{"compound": "SrRhZnIn", "space_group": "R3m", "system": "neutral In-on-Zn antisite, 32-atom cell", "method": "r2SCAN+SOC", "remark": "doubtful: the average over energy may be far from the value at the Fermi level itself, and can even change the other way", "average DOS within approximately ±0.4 eV of the Fermi level [states/eV per atom]": 0.524}
{"compound": "V5Se4", "space_group": "I4/m, tetragonal", "system": "substitutional silicon impurity at the vanadium site (Si_V) (12-fold site), 20% Si substitution", "method": "PBEsol", "average DOS within approximately ±0.4 eV of the Fermi level [states/eV per atom]": 0.697}
{"compound": "Zr3FeN", "space_group": "Cmcm, orthorhombic", "system": "substitutional cobalt impurity at the iron site (CoFe), 1 out of 6", "method": "PBEsol", "average DOS within approximately ±0.4 eV of the Fermi level [states/eV per atom]": 0.775, "spin polarisation in the vicinity of the Fermi level [%]": -0.35, "cell spin magnetic moment [μB]": 0.142}
{"compound": "ScGeSbSe4", "space_group": "R3m, rhombohedral", "method": "r2SCAN+rVV10", "average DOS within approximately ±0.4 eV of the Fermi level [states/eV per atom]": 0.111}
{"compound": "PdNb2S6", "space_group": "C2/m, monoclinic", "system": "neutral vacant niobium site (VNb), 27-atom host supercell", "method": "MS-PBEl", "average DOS within approximately ±0.4 eV of the Fermi level [states/eV per atom]": 0.230}
{"compound": "Ni3Sn-type Ti3In", "system": "substitutional sodium impurity at the titanium site (NaTi), 1 out of 18", "method": "r2SCAN+SOC", "average DOS within approximately ±0.4 eV of the Fermi level [states/eV per atom]": 1.159}
{"compound": "AgP2VS6", "system": "neutral vacant sulfur site (Va_S) (site 1 of 3) in a sheet, 20-atom host supercell", "method": "rev-vdW-DF2+SOC", "remark": "not the ground state", "average DOS within approximately ±0.4 eV of the Fermi level [states/eV per atom]": 0.322, "cell spin magnetic moment [μB]": 2.02, "max. atomic spin moment m_s [μB]": 1.218, "largest magnitude of the atomic orbital moment μ_L [μB]": 0.020}
{"compound": "Sc4Ir7Ge6", "space_group": "Im-3m, cubic", "method": "LDA", "average DOS within approximately ±0.4 eV of the Fermi level [states/eV per atom]": 0.408}
{"compound": "Ba4In2O", "space_group": "P21/m, monoclinic", "system": "neutral indium on the barium site (InBa) (site 1 of 3), 28-atom host supercell", "method": "r2SCAN", "average DOS within approximately ±0.4 eV of the Fermi level [states/eV per atom]": 0.685}
{"compound": "Ta3In", "space_group": "Pm-3n, cubic", "method": "rev-vdW-DF2", "average DOS within approximately ±0.4 eV of the Fermi level [states/eV per atom]": 1.238}
{"compound": "CrFeNi6", "space_group": "P4/mmm, tetragonal", "system": "neutral nickel on the iron site (NiFe), 32-atom host supercell", "method": "r2SCAN+rVV10", "average DOS within approximately ±0.4 eV of the Fermi level [states/eV per atom]": 0.964, "spin polarisation in the vicinity of the Fermi level [%]": -1.45, "cell spin magnetic moment [μB]": 34.48, "max. atomic spin moment m_s [μB]": 3.199}
{"compound": "K2NaZnF6", "space_group": "I4/m", "method": "optB86b-vdW", "average DOS within approximately ±0.4 eV of the Fermi level [states/eV per atom]": 0.610}